Calculated properties

r²SCAN on r²SCAN+rVV10 geometries predicts that a Mo atom (bonded to 6 F, and to O of the surface) of intact adsorbed MoF6 on bare hexagonal La2O3(0001) (coverage 0.83 per nm²) (remark: partly dissociated, with a bond stretched by over 18%; at best metastable, as a reacted form is lower; a bond of the surface opens; a little less sure, as it converged slowly) has a Bader charge of Mo (with the core hole, counting its charge) of 2.71 e and an adsorbate's gain of Bader electrons with the core hole (which overstates the charge transfer) of 0.75.

r²SCAN on r²SCAN+rVV10 geometries gives a surface Mo atom (bonded to 10 Mo, and to Hf of the adsorbate; level with the adsorbate-free surface's top heavy atom; one of 2 alike) beside intact adsorbed HfCp(NMe2)3 on Mo(110) (clean surface) (θ = 0.89 nm⁻²) (remark: partly dissociated, with a bond stretched by over 18%) a Bader charge of Mo (ground state) of -0.21 e and a Bader charge of Mo (with the core hole, counting its charge) of -0.66 e.

DFT-r2SCAN predicts that substitutional Ti on the Mo site neighboring a S vacancy in 2H-MoS₂ (No. 194) (2H polytype, at the measured lattice, charge -2, atom: Mo with 5 S at 2.37 to 2.40 Å, 2.4 Å from the defect) (remark: the vacancy's electrons may be shared out unevenly) has a Bader charge of Mo (ground state) of 1.00 e and a change in the Bader charge of Mo (from the perfect crystal) of -0.24 e.

r²SCAN on r²SCAN+rVV10 geometries gives a Mo atom (in F5Mo; bonded to 5 F, and to O of the surface) of reacted MoF6 (split into F5MoO (with O from the slab, on In) and F (on In)) on bixbyite-phase In₂O₃ (111) surface after fluorination (3.4 × 10¹⁴ bridging F atoms/cm²) (θ = 0.56 nm⁻²) (remark: other products may be lower; less sure, as electrons probably drifted into a level that the hole pulls down) a Bader charge of Mo (with the core hole, counting its charge) of 2.70 e and an adsorbate's gain of Bader electrons with the core hole (which overstates the charge transfer) of 0.97.

r²SCAN on r²SCAN+rVV10 geometries gives a Mo atom (bonded to 6 C) of intact adsorbed Mo(CO)6 on a-HfO₂ with F coverage of 6.7 nm⁻² (θ = 0.84 nm⁻²) (remark: one small patch, and a learned potential made the glass; the surface is metastable, as it has a lower form) a Bader charge of Mo (ground state) of 1.41 e, a Bader charge of Mo (with the core hole, counting its charge) of 1.13 e and an adsorbate's gain of Bader electrons with the core hole (which overstates the charge transfer) of 0.06.

DFT-r2SCAN predicts that an extra Mo atom in amorphous SiO2 of ordinary density, built by bond switching (charge +1, mean over cells) (remark: the glass is a bond-switching model) has a Bader charge of Mo (at the start of migration) of 0.90 e, a net spin moment (at the start of migration) of 5 μB, a distance from Mo to its nearest atom (at the start of migration) of 2.30 Å and a strain energy of the glass (at the start of migration) of 0.49 eV.